Computed values

Formula & Space group & System & Functional & Remark & Defect formation enthalpy ΔH_f [eV] \\
\hline
Ti₂ZrHfN₄ & R-3m & neutral missing N atom (VN) (next to 3 Hf and 3 Ti), pure-element reservoirs, 32-atom supercell & PET-MAD-S 1.6 (machine-learned potential) & - & 3.1 \\
rock-salt ZrN & Fm-3m & neutral O interstitial, 32-atom cell, Zr-rich & rSCAN & doubtful: it includes the strain energy of another functional's geometry & -0.3 \\
SnZnAsP & Cc & neutral O at an interstitial site (Oᵢ), pure-element reservoirs, 32-atom supercell & r2SCAN+D3(BJ)-ATM & doubtful: it includes the strain energy of another functional's geometry & -1.5 \\
PdTa₂S₆ & C2/m & neutral Pd-on-S antisite (PdS) (site 2 of 3), pure-element reservoirs, 27-atom supercell & rev-vdW-DF2 & - & 2.1 \\
aluminum nitride (AlN) & R-3m & neutral missing Al atom (VAl), in-plane strain: +0.8% biaxial, plane: (111), cell size: 32 atoms, μ_N at the N-rich limit & vdW-DF & - & 4.3 \\
MoNb₂TiSi₈ & C222 & neutral missing Nb atom (VNb), pure-element reservoirs, 24-atom supercell & GGA-PBEsol & - & 3.2 \\
ScNi2 & Fd-3m & neutral Ni-on-Sc antisite, 24-atom cell, Ni-rich & GGA-PBEsol & - & -0.5 \\
GeSi₃O₈ & C2/m & neutral Ge-on-Si antisite (GeSi) (site 2 of 2), pure-element reservoirs, 36-atom supercell & PBE+D3(BJ) & doubtful: it includes the strain energy of another functional's geometry & 3.4 \\
Sn₂GeSiO₈ & Cmm2 & neutral Si-on-Sn antisite (SiSn) (site 2 of 2), pure-element reservoirs, 24-atom supercell & GGA-PBE & - & -1.8 \\
ThCr2Si2-type Pd₂BaAs₂ & - & neutral missing As atom (VAs), pure-element reservoirs, 25-atom supercell & GGA-PBE & - & 0.9 \\
MoFe3 & P63/mmc & neutral Mo-on-Fe antisite, 24-atom cell, Mo-rich & GGA-PBEsol & - & 1.0 \\
Pb5S4Se & C2/m & neutral S vacancy (site 1 of 2), 30-atom cell, from the pure elements & GGA-PBE & - & 2.1 \\
Ge₂Sn₃ & C2/m & neutral missing Sn atom (VSn) (next to 4 Sn), Sn-rich environment, 30 atoms per supercell & r²SCAN & - & 1.5 \\
Al₂InCaAs & P3m1 & neutral As-on-Ca antisite (AsCa), pure-element reservoirs, 30-atom supercell & PET-OMAD-S (machine-learned potential) & - & 2.4 \\
rutile (titanium dioxide) & - & neutral H at an interstitial site (Hᵢ), Ti-rich environment, 24 atoms per supercell & GGA-PBE & doubtful: it includes the strain energy of another functional's geometry & 0.4 \\
ZrHfN₂ & P-6m2 & neutral missing Zr atom (VZr), pure-element reservoirs, 36-atom supercell & PET-OMAD-S (machine-learned potential) & - & 4.6 \\
Al₅P₂As₃ & Imm2 & neutral missing As atom (VAs) (site 2 of 2), pure-element reservoirs, 30-atom supercell & MACE-MPA-0 (machine-learned potential) & - & 3.4 \\
AlIn₃O₆ & R3 & neutral missing In atom (VIn) (site 2 of 3), pure-element reservoirs, 40-atom supercell & GGA-PBEsol & doubtful: it includes the strain energy of another functional's geometry & 8.0 \\
theta-tantalum nitride & - & neutral O at an interstitial site (Oᵢ), N-rich environment, 36 atoms per supercell & GGA-PBE & - & 0.4 \\
Ga₄InN₅ & I-4 & neutral He at an interstitial site (Heᵢ), pure-element reservoirs, 30-atom supercell & PET-OMat-S (machine-learned potential) & - & 2.0 \\
InAl3N4 & P3m1 & neutral Al-on-In antisite, 32-atom cell, from the pure elements & GGA-PBE & - & -3.6 \\
AlInN₂ & I-42d & neutral missing N atom (VN), pure-element reservoirs, 32-atom supercell & PBEsol+D3(BJ) & doubtful: it includes the strain energy of another functional's geometry & 3.9 \\
Al₅GaAs₆ & Pmm2 & neutral missing As atom (VAs) (site 1 of 4), pure-element reservoirs, 24-atom supercell & PET-OMat-S (machine-learned potential) & - & 3.7 \\
InGaAlSb3 & P3m1 & neutral Sb vacancy (next to 3 Ga and 1 In), 24-atom cell, from the pure elements & GGA-PBE & doubtful & 2.2 \\
Cd₂STe & R3m & neutral H at an interstitial site (Hᵢ), pure-element reservoirs, 28-atom supercell & optB88-vdW & doubtful: it includes the strain energy of another functional's geometry & 1.6 \\
AlGa₂ScN₄ & P-42m & neutral Al-on-Ga antisite (AlGa), pure-element reservoirs, 32-atom supercell & GGA-PBE & - & -1.8 \\
LaIrIn5 & P4/mmm & neutral Ir-on-In antisite (12-fold site), 28-atom cell, from the pure elements & GGA-PBE & - & 0.9 \\
tetragonal barium titanate & P4mm & neutral missing Ba atom (VBa), pure-element reservoirs, 30-atom supercell & AM05 & doubtful: it includes the strain energy of another functional's geometry & 9.3 \\
Ga₈Se₇S & P3m1 & neutral missing Se atom (VSe) (site 2 of 7), pure-element reservoirs, 48-atom supercell & PBE+D3 & doubtful: it includes the strain energy of another functional's geometry & 2.7 \\
C15 Zn₂Hf & - & neutral H at an interstitial site (Hᵢ), Zn-rich environment, 24 atoms per supercell & r²SCAN & doubtful: it includes the strain energy of another functional's geometry & -0.2 \\
Al₂GaInP₄ & P-42m & neutral Li at an interstitial site (Liᵢ), pure-element reservoirs, 32-atom supercell & GGA-PBE & - & 0.4 \\
LaSbTe & P4/nmm & neutral missing La atom (VLa), pure-element reservoirs, 24-atom supercell & optB88-vdW & - & 5.9 \\